Simulation summary

r2SCAN on r2SCAN+rVV10 geometries predicts that a free-standing (101) film of 6 cation layers cut from tetragonal (P42/nmc) HfO2 (indexed on a 3.6 × 3.6 × 5.2 Å cell, bare, doped with 1 La for Hf and 1 interstitial H per 45 Å² cell, dopants in the second cation layer) (remark: not checked against measurements; the doped film is only metastable) has a solution energy E_sol referenced to h-La2O3, H2O and m-HfO2 of -0.250 eV per La and a change in vacuum-level offset upon doping (face nearer the dopants minus far face) of 0.09 eV.

RPBE gives a 5-atom Ni cluster on the bare ZrN(100) surface (without surface reaction) (remark: the same calculation in r2SCAN+rVV10 missed its lab check; the flat form isn't level) an energy of the heaped or upright form less the flat-lying form of -0.58 eV.

scalar-relativistic r2SCAN predicts that the Se–W pair (neutral atoms, isolated) (spin-polarized (unrestricted), lowest state found) has a difference between the numbers of majority- and minority-spin electrons at 0.8 Å of 0.00, a difference between the numbers of majority- and minority-spin electrons at 0.9 Å of 0.00, a difference between the numbers of majority- and minority-spin electrons at 1 Å of 0.00, a difference between the numbers of majority- and minority-spin electrons at 1.1 Å of 0.00, a difference between the numbers of majority- and minority-spin electrons at 1.2 Å of 2 and a difference between the numbers of majority- and minority-spin electrons at 2.2 Å of 4.

harmonic transition-state theory on rev-vdW-DF2 gives the reaction SiH4* + Br* → SiH3* + HBr* on Si-terminated C54-TiSi2(111) (remark: this method missed its lab check on barriers; a pose with a barely broken bond is lower) a base-10 logarithm of the per-site forward rate constant in s⁻¹ at 200 °C and unit coverages of 1.6, a base-10 logarithm of the per-site forward rate constant in s⁻¹ at 300 °C and unit coverages of 3.1 and a base-10 logarithm of the per-site forward rate constant in s⁻¹ at 400 °C and unit coverages of 4.2.

DFT-r2SCAN predicts that the vacancy-H pair (Va_Si–H_i) in alpha-quartz silica (No. 154) (charge state -3) (remark: such values missed their lab check; an unsure alignment) has an initial-state ΔBE(O 1s) vs. defect-free crystal (single atom at r = 0.8 Å from defect center) of -2.41 eV, an initial-state ΔBE(O 1s) vs. defect-free crystal (single atom at r = 2.1 Å from defect center) of -2.38 eV, an initial-state ΔBE(O 1s) vs. defect-free crystal (single atom at r = 2.5 Å from defect center) of -3.63 eV, an initial-state ΔBE(O 1s) vs. defect-free crystal (single atom at r = 2.7 Å from defect center) of -4.77 eV, an O 1s binding energy shift from the defect-free crystal in the initial-state approximation, for one atom 2.9 Å from the defect centre (lower value of 2 site types at this distance) of -2.16 eV and an O 1s BE shift vs. defect-free bulk in the initial-state approximation (single atom 2.9 Å from the defect centre, higher-valued of 2 environments at this distance) of -2.08 eV.

DD-r2SCAN gives Fe at a substitutional site in silicon (net spin moment: 3 μB for charge +1, 4 μB for charge 0) (remark: the spin is unsure) a configuration-coordinate difference ΔQ between the q = +1 and q = 0 equilibrium geometries of 1.28 amu^½ Å and a maximum atomic displacement between charge states +1 and 0 of 0.07 Å.

ωB97M-V/SMD//B3LYP-D4 with 12 explicit outer waters predicts that aqueous [Zn(NO3)2(H2O)4] (octahedral, singlet, ligand bound by 2 O; ligand, in any protonation state: nitrate) has a summed IAO partial charge of the outer waters of 0.13 e.

HISS gives an O vacancy in amorphous InGaZnO4 (168-atom sample no. 4) (remark: a learned potential made the glass; not checked against measurements) an energy separation E_C − E_T for the +2/0 transition between the lowest-energy sites of the two charge states of 0.00 eV.

HSE06-D3(BJ)//r2SCAN+rVV10 gives imidazole adsorbed on non-crystalline HfO2 with 6.7 surface OH groups per square nanometer (1.19 nm² supercell) (remark: not checked against measurements; one patch of a glass that a learned potential made) an adsorption energy for molecular (undissociated) adsorption, negative if favorable of -1.57 eV.

rev-vdW-DF2//r2SCAN+rVV10 predicts that the reaction HfCl4 → HfCl3* + Cl* at a full inhibitor layer of methanethiol (bound by MeSH → CH3S* + ½ H2; 8.1 per nm²), less one molecule per cell, on bare W(110) (1.48 nm² cell) (remark: not checked against measurements; a product has no bond to the surface, and might desorb; other bonds change too; the inhibitors move aside, over an unknown barrier; the reference layer relaxed to a lower form) has an adsorbed-product state energy with respect to the isolated reactants of -0.57 eV.

TASK on r2SCAN geometries gives the CTB on (111) in zinc selenide (No. 216) (rotational twin, 3% compressive strain normal to the plane, including the work against the corresponding constant stress, periodic images 35 Å apart) (remark: not checked against measurements) a computed band gap of the unfaulted crystal of 2.923 eV.

CCSD(T)//ωB97X-D3(BJ) predicts that the electron-induced dipolar dissociation of gaseous Zr(O)H into O⁻ and ZrH⁺ (remark: not checked against measurements; some of this molecule's thresholds have a large triples correction) has a thermochemical threshold at 0 K of 13.34 eV.

ωB97M-V//r2SCAN+rVV10 gives the reaction AlBr* + F* + SiBr4(g) → AlBr2* + SiFBr3(g) at a top Al atom (originally bonded to 2 O and 2 F) on non-crystalline Al2O3 with 7.2 F atoms per square nanometre (1.11 nm² surface cell) (remark: not checked against measurements; a state may be metastable; one patch of a glass that a learned potential made; the surface is metastable, as it has a lower form) a ligand uptake energy (negative = exothermic) of -0.18 eV.

DFT-r2SCAN predicts that N on O's site next to N on O's site in monoclinic ZrO2 (P21/c) (charge +3, at a 3-fold site of O, C1 symmetry, local vibrational mode: the only one, mainly a stretch of N-N) (remark: its lab check passed, but had no case like this) has a ¹⁴N → ¹⁵N isotope shift of the harmonic frequency with both defect N atoms substituted of -64.1 1/cm.

DFT-r2SCAN predicts that an O atom (bonded to 2 In and 1 Ga; to 3 In and 1 Ga without the defect; 3.26 Å from the defect) at interstitial H (charge -1; as a hydroxyl; nearest metals In at 2.6 Å, In at 2.7 Å, In at 3.0 Å, Zn at 3.0 Å and In at 3.2 Å) in amorphous multicomponent oxide with In, Ga and Zn cations in a mole ratio of 4:2:3 (remark: such values missed their lab check; a learned potential made the glass; metals trap two of the electrons, and in HSE06 such forms are almost never as stable as charge +1) has a ¹⁷O NMR quadrupolar coupling parameter C_Q of 5.04 MHz and an electric-field-gradient (EFG) asymmetry η of 0.39.

harmonic transition-state theory on rev-vdW-DF2 predicts that the decomposition of surface-bound SiF2CH3 to surface-bound SiFCH3 and fluorine adatom on Ru(0001) (remark: this method missed its lab check on barriers) has a log10 k_fwd (s⁻¹) at 200 °C of 2.6, a log10 k_fwd (s⁻¹) at 300 °C of 4.5, a log10 k_fwd (s⁻¹) at 400 °C of 5.8 and a lg(k_rev/s⁻¹) at 300 °C, site-normalised, unit coverages of 9.8.